Calculated properties

Crystal & System & Theory & Remark & Result \\
\hline
sapphire (aluminum oxide) & substitutional C impurity at the O site next to a substitutional Ga impurity at the Al site, charge +1, spin 1/2, about C1 symmetry, nucleus: Al with 5 O at 1.87 to 2.01 Å and 1 C at 1.94 Å, 1.94 Å from the atom with the most spin & hybrid DFT (HSE06) & this charge is never the stable one & ²⁷Al quadrupolar coupling constant -12.5 MHz; asymmetry parameter η 0.31; spin-up minus spin-down electron count in the atom's Voronoi cell 0.000 electrons; spin-up minus spin-down s occupation in the atom's PAW sphere -0.004 electrons; N$_{p}$↑ − N$_{p}$↓ in the atom's PAW sphere -0.004 electrons; N$_{d}$↑ − N$_{d}$↓ in the atom's PAW sphere 0.002 electrons \\
2H-aluminum nitride & substitutional Be impurity at the Al site next to a substitutional Li impurity at the Al site, charge -1, spin 1, about C1 symmetry, nucleus: Al with 4 N at 1.85 to 1.92 Å, 3.09 Å from the atom with the most spin & DD-PBE0 on HSE06 geometries & the sign means little, as η is near 1 & ²⁷Al quadrupolar coupling constant 6.52 MHz \\